crystal & space group & method & remark & energy per atom referenced to the P6422 structure [meV/atom] \\
\hline
stishovite (SiO2) & P42/mnm & PBE+D3(BJ) & doubtful: it includes the strain energy of another functional's geometry & -70.32 \\